Calculated properties

According to r²SCAN ΔSCF on r²SCAN+rVV10 geometries, a surface Hf atom (bonded to 6 O, and to N of the adsorbate; 3.3 Å below the adsorbate-free surface's top heavy atom) beside intact adsorbed 1,2,4-triazole on amorphous HfO2 with 6.7 OH per nm² (coverage 0.84 per nm²) (remark: its lab check passed, but had no case like this; one small patch, and a learned potential made the glass; less sure for a transition metal in a compound) has a core-level Hf 4f7/2 binding-energy shift (relative to the substrate's own line) of 0.29 eV, an initial-state part of the Hf 4f7/2 shift (relative to the substrate's own line) of 0.20 eV and a final-state (screening) part of the Hf 4f7/2 shift (relative to the substrate's own line) of 0.09 eV.